According to PET-OMat, harmonic, on a structure that the potential relaxed and DFT didn't, gadolinium niobium oxide (Gd3Nb4O3) (space group #8) has a MLIP-predicted lowest ω_opt(Γ) (< 0 if imaginary) of -3 cm⁻¹, an ω_max(Γ) (MLIP, no LO-TO splitting) of 588 cm⁻¹, a phonon ω_min over cell-doubling q (ML potential, < 0 if imaginary) of -16 cm⁻¹, a wavenumber of the largest imaginary mode from a machine-learned force field (written as negative, 0 if absent) of -16 cm⁻¹ and a highest phonon wavenumber calculated with a machine-learning force field of 606 cm⁻¹.
At the PET-MAD, harmonic, on a structure that the potential relaxed and DFT didn't level, ruthenium indium arsenide (RuInAs2) (space group #31) shows a MLIP-predicted lowest ω_opt(Γ) (< 0 if imaginary) of 4 cm⁻¹, an ω_max(Γ) (MLIP, no LO-TO splitting) of 311 cm⁻¹, a phonon ω_min over cell-doubling q (ML potential, < 0 if imaginary) of 2 cm⁻¹, a wavenumber of the largest imaginary mode from a machine-learned force field (written as negative, 0 if absent) of 0 cm⁻¹, a highest phonon wavenumber calculated with a machine-learning force field of 311 cm⁻¹ and a mean phonon frequency ⟨ω⟩ (MLIP) of 165 cm⁻¹.
At the PET-OMat, harmonic, on a structure that the potential relaxed and DFT didn't level, yttrium nickel oxide (Y2Ni2O5) (space group #26) shows a MLIP-predicted lowest ω_opt(Γ) (< 0 if imaginary) of 26 cm⁻¹, an ω_max(Γ) (MLIP, no LO-TO splitting) of 596 cm⁻¹, a phonon ω_min over cell-doubling q (ML potential, < 0 if imaginary) of 12 cm⁻¹, a wavenumber of the largest imaginary mode from a machine-learned force field (written as negative, 0 if absent) of 0 cm⁻¹, a highest phonon wavenumber calculated with a machine-learning force field of 629 cm⁻¹ and a mean phonon frequency ⟨ω⟩ (MLIP) of 296 cm⁻¹.
According to PET-OMat, harmonic, on a structure that the potential relaxed and DFT didn't, intermetallic Nb2V5Cu3 (space group #51) has a MLIP-predicted lowest ω_opt(Γ) (< 0 if imaginary) of 17 cm⁻¹, an ω_max(Γ) (MLIP, no LO-TO splitting) of 344 cm⁻¹, a phonon ω_min over cell-doubling q (ML potential, < 0 if imaginary) of 8 cm⁻¹, a wavenumber of the largest imaginary mode from a machine-learned force field (written as negative, 0 if absent) of 0 cm⁻¹, a highest phonon wavenumber calculated with a machine-learning force field of 344 cm⁻¹ and a mean phonon frequency ⟨ω⟩ (MLIP) of 185 cm⁻¹.
According to PET-MAD, harmonic, on a structure that the potential relaxed and DFT didn't, Na4WSe4S (space group P21/c) has a MLIP-predicted lowest ω_opt(Γ) (< 0 if imaginary) of 13 cm⁻¹, an ω_max(Γ) (MLIP, no LO-TO splitting) of 468 cm⁻¹, a phonon ω_min over cell-doubling q (ML potential, < 0 if imaginary) of 9 cm⁻¹, a wavenumber of the largest imaginary mode from a machine-learned force field (written as negative, 0 if absent) of 0 cm⁻¹, a highest phonon wavenumber calculated with a machine-learning force field of 478 cm⁻¹ and a mean phonon frequency ⟨ω⟩ (MLIP) of 139 cm⁻¹.
According to PET-MAD, harmonic, on a structure that the potential relaxed and DFT didn't, Ag2Hg2GeO5 (space group C2) has a MLIP-predicted lowest ω_opt(Γ) (< 0 if imaginary) of 55 cm⁻¹, an ω_max(Γ) (MLIP, no LO-TO splitting) of 735 cm⁻¹, a phonon ω_min over cell-doubling q (ML potential, < 0 if imaginary) of 36 cm⁻¹, a wavenumber of the largest imaginary mode from a machine-learned force field (written as negative, 0 if absent) of 0 cm⁻¹, a highest phonon wavenumber calculated with a machine-learning force field of 744 cm⁻¹ and a mean phonon frequency ⟨ω⟩ (MLIP) of 273 cm⁻¹.
According to PET-OMat, harmonic, on a structure that the potential relaxed and DFT didn't, Ba2SmMgN3 (space group Cm) has a MLIP-predicted lowest ω_opt(Γ) (< 0 if imaginary) of 45 cm⁻¹, an ω_max(Γ) (MLIP, no LO-TO splitting) of 509 cm⁻¹, a phonon ω_min over cell-doubling q (ML potential, < 0 if imaginary) of -13 cm⁻¹ and a highest phonon wavenumber calculated with a machine-learning force field of 553 cm⁻¹.
According to PET-MAD, harmonic, on a structure that the potential relaxed and DFT didn't, Hf2GeO6 (space group C2/c) has a MLIP-predicted lowest ω_opt(Γ) (< 0 if imaginary) of 75 cm⁻¹, an ω_max(Γ) (MLIP, no LO-TO splitting) of 808 cm⁻¹, a phonon ω_min over cell-doubling q (ML potential, < 0 if imaginary) of 50 cm⁻¹, a wavenumber of the largest imaginary mode from a machine-learned force field (written as negative, 0 if absent) of 0 cm⁻¹, a highest phonon wavenumber calculated with a machine-learning force field of 854 cm⁻¹ and a mean phonon frequency ⟨ω⟩ (MLIP) of 396 cm⁻¹.
At the PET-MAD, harmonic, on a structure that the potential relaxed and DFT didn't level, Ag3AlP2 (space group Pm) shows a MLIP-predicted lowest ω_opt(Γ) (< 0 if imaginary) of -10 cm⁻¹, an ω_max(Γ) (MLIP, no LO-TO splitting) of 474 cm⁻¹, a phonon ω_min over cell-doubling q (ML potential, < 0 if imaginary) of -10 cm⁻¹ and a highest phonon wavenumber calculated with a machine-learning force field of 474 cm⁻¹.
According to PET-MAD, harmonic, on a structure that the potential relaxed and DFT didn't, barium yttrium phosphide (Ba3Y2P4) (space group #12) has a MLIP-predicted lowest ω_opt(Γ) (< 0 if imaginary) of 9 cm⁻¹, an ω_max(Γ) (MLIP, no LO-TO splitting) of 323 cm⁻¹, a phonon ω_min over cell-doubling q (ML potential, < 0 if imaginary) of -41 cm⁻¹, a wavenumber of the largest imaginary mode from a machine-learned force field (written as negative, 0 if absent) of -41 cm⁻¹ and a highest phonon wavenumber calculated with a machine-learning force field of 323 cm⁻¹.
According to PET-MAD, harmonic, on a structure that the potential relaxed and DFT didn't, YRhOsS5 (space group C2/m) has a MLIP-predicted lowest ω_opt(Γ) (< 0 if imaginary) of 19 cm⁻¹, an ω_max(Γ) (MLIP, no LO-TO splitting) of 483 cm⁻¹, a phonon ω_min over cell-doubling q (ML potential, < 0 if imaginary) of 9 cm⁻¹, a wavenumber of the largest imaginary mode from a machine-learned force field (written as negative, 0 if absent) of 0 cm⁻¹, a highest phonon wavenumber calculated with a machine-learning force field of 483 cm⁻¹ and a mean phonon frequency ⟨ω⟩ (MLIP) of 238 cm⁻¹.
At the PET-OMat, harmonic, on a structure that the potential relaxed and DFT didn't level, CrNiSi2 (space group C2/m) shows a MLIP-predicted lowest ω_opt(Γ) (< 0 if imaginary) of 144 cm⁻¹, an ω_max(Γ) (MLIP, no LO-TO splitting) of 419 cm⁻¹, a phonon ω_min over cell-doubling q (ML potential, < 0 if imaginary) of 100 cm⁻¹, a wavenumber of the largest imaginary mode from a machine-learned force field (written as negative, 0 if absent) of 0 cm⁻¹, a highest phonon wavenumber calculated with a machine-learning force field of 424 cm⁻¹ and a mean phonon frequency ⟨ω⟩ (MLIP) of 258 cm⁻¹.